At the HSE level, InOSc3 [Pm-3m] (remark: doubtful: it includes the strain energy of another functional's geometry) shows an E_form of -1.53 eV atom⁻¹. At the GGA-PBEsol level, CaO2Ru2S4 [C2] shows an E_form of -0.83 eV atom⁻¹. According to SevenNet-l3i5 (machine-learned potential), Cu2Ge2ScY [P3m1] has an E_form of -0.67 eV atom⁻¹. At the r²SCAN level, YCu5 [F-43m] shows an E_form of -0.17 eV atom⁻¹. At the r²SCAN level, GeK2SnTe4 [Fmm2] shows an E_form of -0.50 eV atom⁻¹. According to GGA-PBEsol, Cd5MgSTe5 [P3m1] has an E_form of -0.47 eV atom⁻¹. At the r²SCAN+SOC level, Ba2BrN2 [C2/c] (remark: doubtful: it includes the strain energy of another functional's geometry) shows an E_form of -1.36 eV atom⁻¹. At the HSE level, AuFRb2 [Cmcm] shows an E_form of -1.41 eV atom⁻¹. At the HSE level, Ag2BeSnTe4 [I-42m] (remark: doubtful: it includes the strain energy of another functional's geometry) shows an E_form of -0.26 eV atom⁻¹. At the PET-OMat-S (machine-learned potential) level, antiperovskite Lu3InN [Pm-3m] shows an E_form of -1.04 eV atom⁻¹. According to GGA-PBEsol, LiNaRbSb [R3m] has an E_form of -0.44 eV atom⁻¹. At the r²SCAN+rVV10 level, ZrNbW2C2 [Pm] shows an E_form of -0.40 eV atom⁻¹. At the HSE level, NbZr5C6 [P-3m1] shows an E_form of -0.97 eV atom⁻¹. According to PET-OMAD-S (machine-learned potential), HgSe2Te4Zn5 [P3m1] has an E_form of -0.41 eV atom⁻¹. At the r²SCAN level, Y2CoGe3 [Cm] shows an E_form of -0.64 eV atom⁻¹. According to HSE, Mg5SSeTe3 [R3m] has an E_form of -1.18 eV atom⁻¹.